First-principles data

We ran r²SCAN+rVV10 on a (101)-oriented surface of chalcopyrite BeSiP₂ and found that its surface energy σ is 1.4 J/m².

We ran r²SCAN on a (011̄8)-oriented surface of Fe3 N4 Ti1 [R3̄m, rhombohedral] and found that its surface energy σ is 0.6 J/m².

When a (011̄2)-oriented surface of Al2 Ge2 Sr1 [P3̄m1, trigonal] is calculated with r²SCAN, the surface energy σ is 0.8 J/m².

We ran r²SCAN on a (202̄1)-oriented surface of Ga1 N1 Zr2 [P6₃/mmc, hexagonal] and found that its surface energy σ is 1.7 J/m².

When the (101) surface of TaPt7 [P4/mmm] is calculated with r²SCAN, the surface energy σ is 2.1 J/m².

When the (010) surface of CdAlAsS [Pmn21] is calculated with r²SCAN, the surface energy σ is 0.4 J/m².

We ran r²SCAN on a (210)-oriented surface of Mo1 O3 [Pmc2₁, orthorhombic] and found that its surface energy σ is 0.2 J/m².

When a (022̄1)-oriented surface of Cl2 H6 Li3 O6 Sb1 [R3̄m, rhombohedral] is calculated with r²SCAN+rVV10, the surface energy σ is 0.4 J/m².

We ran r²SCAN on a (110)-oriented surface of Ba1 Co1 Ga6 [P4/mmm, tetragonal] and found that its surface energy σ is 0.9 J/m².

We ran r²SCAN on a (001)-oriented surface of Rh1 Se2 [Pnma, orthorhombic] and found that its surface energy σ is 0.6 J/m².

We ran r²SCAN on a (201)-oriented surface of Ca1 Cu1 O2 [P4/mmm, tetragonal] and found that its surface energy σ is 1.3 J/m².

We ran r²SCAN on a (130)-oriented surface of Al1 N1 Y2 [Cmcm, orthorhombic] and found that its surface energy σ is 1.2 J/m².

We ran r²SCAN+rVV10 on a (001)-oriented surface of O4 Pt1 Zn2 [Cm, monoclinic] (remark: may be polar) and found that its surface energy σ is 1.8 J/m².

We ran r²SCAN+rVV10 on a (11̄1)-oriented surface of Cu2 Hf1 I6 [P1̄, triclinic] and found that its surface energy σ is 0.1 J/m².

When a (210)-oriented surface of Ga1 Rh2 Zn1 [Fm3̄m, cubic] is calculated with r²SCAN, the surface energy σ is 2.2 J/m².

We ran r²SCAN on a (100)-oriented surface of As1 Ge1 Pt1 [P2₁3, cubic] and found that its surface energy σ is 0.8 J/m².

We ran r²SCAN on a (221)-oriented surface of Cu3Au-type Ni₃Pt and found that its surface energy σ is 2.1 J/m².

When the (101) surface of NiGa16TiSn6O40 [P1] (no spin) is calculated with r²SCAN, the surface energy σ is 1.0 J/m².

When a (102)-oriented surface of Ag1 Cu1 Sn1 Te3 [P2₁/m, monoclinic] is calculated with r²SCAN+rVV10, the surface energy σ is 0.3 J/m².

When a (110)-oriented surface of Ag1 Ca3 O1 [Pm3̄m, cubic] is calculated with r²SCAN, the surface energy σ is 0.7 J/m².

We ran r²SCAN on a (411)-oriented surface of Pd3 Sb4 Th3 [I4̄3d, cubic] (remark: may be polar) and found that its surface energy σ is 1.3 J/m².

When a (100)-oriented surface of B1 N2 Sb1 Sr3 [Pm3̄m, cubic] is calculated with r²SCAN+rVV10 (remark: may be polar), the surface energy σ is 1.1 J/m².

We ran r²SCAN on a (111)-oriented surface of Cu2 Sc1 Y1 [Fm3̄m, cubic] and found that its surface energy σ is 1.4 J/m².

We ran r²SCAN on the (210) surface of Re3Al2B [P4132] and found that its surface energy σ is 2.1 J/m².